Formula; Symmetry; Functional; ΔH_f [eV per atom]
K2SrCaF6; #14; r²SCAN; -3.68